| Crystal | Symmetry | Case | Method | Remark | Result | lab value |
|---|---|---|---|---|---|---|
| gaseous Al(NEtMe)3 | - | name: tris(ethylmethylamido)aluminium | ωB97M-V without VV10//ωB97X-D3(BJ) | - | electric dipole moment 0.05 D | - |
| amorphous Al2O3 with 7.2×10¹⁴ OH/cm² | - | reaction O-H* + MoO2Cl2 → O-MoO2Cl* + HCl at a full inhibitor layer of hexafluoroacetylacetone (enol) (bound by Hhfac + OH* → C5HO2F6* + H2O; 2.7 per nm²), 1.11 nm² supercell, gas pressure 10 Pa | transition-state theory on rev-vdW-DF2//r²SCAN+rVV10 | not checked against measurements; one patch of a glass that a learned potential made; the slab has a lower form; with estimated vibrations | Arrhenius activation energy at 400 °C, relative to the adsorbed state 1.45 eV; common logarithm of the forward reaction rate coefficient (per second, from the adsorbed state) at 400 °C 0.8; log10(k_rev/s⁻¹) at 400 °C 7.6; log10 of the reactive uptake coefficient at 400 °C -14.0 | - |
| Ru | P63/mmc, No. 194 | molybdenum as a solute on the (0001) face, close-packed A step with fourfold microfacet, stepped (01-19) without reconstruction (A and B steps alternate, average terrace width 10.5 Å), substitutional Mo_Ru in the topmost layer at the terrace center, 8.1 Å of step per Mo | PBEsol | converged only to about 0.04 eV | work-function shift Δφ with respect to the clean surface -0.01 eV | - |
| methyl-terminated OSG (SiCOH) with Me/Si ≈ 0.67 (Si27C18O45H54 cell) | - | reaction Si-CH3 + HBr → Si-Br + CH4 of one molecule with one Si-CH3 bond, for one representative 1.83 Å Si–C bond, attacked Si coordinated by 3 O and 1 C, leaving C by 3 H and 1 Si, at 109°, 110° and 113° to the breaking bond | rev-vdW-DF2 on r²SCAN+rVV10 geometries | the same calculation in r2SCAN+rVV10 missed its lab check on reaction energies; the glass is a bond-switching model | E_products − E_reactants (free molecule and empty glass as reactants, byproduct removed to the gas phase) -0.85 eV | - |
| F-terminated rutile TiO2(110) (terminal F: 5.2 nm⁻², bridging F: 5.2 nm⁻²) | - | surface Ti atom (bonded to 4 O and 2 F; 1.9 Å below the surface's top heavy atom; one of 6 alike) | r²SCAN on r²SCAN+rVV10 geometries | one of several forms of this termination; the surface is metastable, as it has a lower form; less sure, as electrons probably drifted into a level that the hole pulls down | net Bader charge of the core-ionized titanium atom, core-hole charge included 2.15 e | - |
| aqueous [Cd(C2O4)(H2O)4] | - | octahedral, singlet, ligand bound by 2 carboxyl O; ligand, in any protonation state: oxalate | B3LYP-D4/C-PCM with no outer waters | - | maximum harmonic frequency ω_max 3828 cm⁻¹ | - |
| wurtzite GaN | P63mc | Si on N's site, net spin 1 μB at charge 0 and 0 μB at charge -1 | DD-r²SCAN | - | transition level ε(0/-1) measured from the VBM 1.99 eV; transition level ε(0/-1) measured down from the CBM 1.70 eV | GaN (P63mc): defect level above the valence band = 0.19 eV (for Si, acceptor, N site) |
| 2H-MoTe2 | P63/mmc | Si on Mo's site | r²SCAN+rVV10 | - | Q_Bader(Si), q = +2 0.42 e; Q_Bader(Si), q = 0 0.46 e; Q_Bader(Si), q = -1 0.50 e; Q_Bader(Si), q = -2 0.47 e | - |
| bare W(110) | - | reaction Ru(tmm)(CO)3 → C7H5O3Ru* + H* (by C-H scission; Ru(tmm)(CO)3 = tricarbonyl(trimethylenemethane)ruthenium) at a full inhibitor layer of acetylacetone (enol) (bound by Hacac → C5H7O2* + ½ H2; 2.7 per nm²), 1.48 nm² cell | optB88-vdW//r²SCAN+rVV10 | not checked against measurements | reaction energy to the adsorbed products, relative to the separated reactants 1.58 eV | - |
| CH3CH2CH2C adsorbed on Si-terminated C49-TiSi2(021) (axes a < c < b) | - | - | optB88-vdW//rev-vdW-DF2 | the same calculation in rev-vdW-DF2 missed its lab check | ΔE_form (ref. CH4(g) and H2(g)) 2.48 eV | - |
| amorphous indium gallium zinc oxide with an atomic ratio of In:Ga:Zn = 2:1:1 | - | O atom (bonded to 2 Ga and 1 Zn; to 1 In, 1 Ga and 1 Zn without the defect; 2.27 Å from the defect) at an O vacancy holding two H (charge +2; as one H on metal and a hydroxyl; the missing O was bonded to 1 In, 1 Ga and 2 Zn; nearest metals In at 1.8 Å, Zn at 2.0 Å, Zn at 2.2 Å, Ga at 2.4 Å and Zn at 3.6 Å) | HSE06 on r²SCAN geometries | such values missed their lab check; a learned potential made the glass | ¹⁷O quadrupole coupling C_Q (eQV_zz/h) 4.07 MHz | - |
| amorphous indium gallium zinc oxide with an atomic ratio of In:Ga:Zn = 2:2:1 | - | Ga atom (bonded to 4 O at 1.82 to 1.92 Å), defect-free, melt-quenched sample 7 | r²SCAN with semicore states | such values missed their lab check; a learned potential made the glass | quadrupole interaction constant C_Q of the ⁷¹Ga nucleus -28.0 MHz | - |
| Al0.67Sc0.33N (wurtzite), Ti content 18.8% of cation sites, compensating cation vacancies 6.25% of cation sites | - | fully relaxed, single Al20Sc16Ti9N48 SQS | r²SCAN+rVV10 | - | effective coordination number around Al 4.0; mean interatomic distance from Al to its bonded neighbors 1.926 Å; effective coordination number around Sc 4.6; mean interatomic distance from Sc to its bonded neighbors 2.118 Å; effective coordination number around Ti 4.4; mean interatomic distance from Ti to its bonded neighbors 1.969 Å | - |
| antiparallel HfS2 homobilayer with an interlayer registry midway between AbC AcB and AbC BaC | - | bottom-up stacking notation, uppercase anions, clamped-ion calculation with symmetric dual-gate doping and 300 K carriers | LDA | not checked against measurements | electronic free energy relative to AbC AcB stacking with 3×10¹³ electrons per cm² 10.44 meV per unit cell | - |
| polar o-phase (Pca21) HfO2 (111) film with 8 layers of metal ions and vacuum on both sides | - | polar along c, each face carrying 4 × 2 F in place of 4 O per 45 Å² | one-shot HSE06 on r²SCAN+rVV10 orbitals and geometries | not checked against measurements | total energy of the corresponding bulk phase relative to the bulk m-phase (P21/c) 71.9 meV per cation; ionization potential change ΔI compared with the bare slab (bulk valence band top to vacuum level, both faces averaged) 1.58 eV | - |
| the reaction SiClI3* → SiClI2* + I* on Si-terminated MnP-type RhSi(011) (axes b < a < c) | - | - | harmonic transition-state theory on rev-vdW-DF2 | this method missed its lab check on barriers; a reactant or product has no intact minimum; further bonds break past the saddle | log10 of the forward rate coefficient in s⁻¹ at 200 °C 12.5; log10 of the forward rate coefficient in s⁻¹ at 300 °C 12.5; log10 of the forward rate coefficient in s⁻¹ at 400 °C 12.5; log₁₀ of the surface reaction probability per collision from the gas phase at 300 °C 0.0 | - |
| gas-phase dissociative ionization e⁻ + c-C5F8 → C5F7⁺ (SMILES F[C]1C(F)=C(F)C(F)(F)C1(F)F) + F + 2 e⁻ | - | parent molecule: octafluorocyclopentene | B2GP-PLYP-D3(BJ)//ωB97X-D3(BJ) | this method's mean absolute error is over its lab check's limit | thermochemical threshold Eth(0 K) 13.05 eV | - |
| wurtzite Al0.75Sc0.25N with Mg on 8.33% of the cation sites and Hf on 8.33% of the cation sites | - | stress-free, one quasi-random Al28Sc12Hf4Mg4N48 cell | PBEsol | - | static dielectric tensor component ε11 = ε22 at constant strain (3 ∥ c) 10.04; ε33^S (static) 14.89 | - |
| wurtzite GaN with Be on 12.5% of the cation sites and compensating vacancies on 4.17% of the N sites | - | stress-free, Ga42Be6N46 SQS supercell, one configuration, monodomain | PBEsol | not checked against measurements | piezoelectric tensor element e33 0.71 C m⁻²; piezoelectric tensor element e31 -0.42 C m⁻²; piezoelectric tensor element e15 -0.27 C m⁻²; e31,f -0.59 C m⁻² | - |
| amorphous InGaZnO4 (cooled at 3 K/ps) | - | In atom (bonded to 6 O; to 5 O without the defect; 3.66 Å from the defect) at interstitial H (charge -1; as a hydroxyl; nearest metals Zn at 2.5 Å, Zn at 2.6 Å, Ga at 2.7 Å, Zn at 2.8 Å and Ga at 3.2 Å) | LAK on r²SCAN geometries | such values missed their lab check, which had only other elements; a learned potential made the glass; metals trap two of the electrons, and in HSE06 such forms are almost never as stable as charge +1; includes a lasting rearrangement of the glass | QCC C_Q for In-115 231 MHz | - |
| amorphous Si3N4 surface with 4.3 NH2 nm⁻² and 4.3 NH nm⁻² | - | reaction N-H* + MoO2Cl2 → N-MoO2Cl* + HCl at a full inhibitor layer of pinacolborane (bound by HBpin + H* → BC6H12O2* + H2; 1.7 per nm²), less one molecule per cell,, 1.16 nm² supercell, gas pressure 10 Pa | transition-state theory on r²SCAN+rVV10 | not checked against measurements; its edge-sharing tetrahedra may be unusually reactive; one patch of a glass that a learned potential made; the slab has a lower form; with estimated vibrations | lg(k_des/s⁻¹) for gaseous product desorption, T = 400 °C 11.6; log10 of the reactive uptake coefficient at 400 °C -2.9 | - |
| H_i in a-In-Ga-Zn-O (In:Ga:Zn = 3:1:2) | - | model 1 (168 atoms/cell), Fermi level at EC, reservoir ½H2 | HSE06 | a learned potential made the glass; not checked against measurements | formation energy at the most stable site in charge state +1 -1.35 eV; ΔEf(q = -1) at the lowest-energy site, with q = -1 limited to the hydride 0.91 eV; formation energy of a hydroxyl with two nearby trapped electrons at the most stable site in charge state -1 0.67 eV | - |
| the reaction CH2CH* → C2H2* + H* on Si-terminated NbSi2(10-12) | - | - | optB88-vdW//rev-vdW-DF2 | the same calculation in rev-vdW-DF2 missed its lab check; the barrier may be far too high, as the path may not begin at the reactant's lowest pose | reaction barrier measured from the adsorbed reactant 0.66 eV | - |
| gas-phase dissociative ionization e⁻ + NiCl2(thf) → NiCl(thf)⁺ + Cl + 2 e⁻ | - | thf: tetrahydrofuran | B2GP-PLYP-D3(BJ)//ωB97X-D3(BJ) | not checked against measurements | thermochemical threshold Eth(0 K) 10.73 eV | - |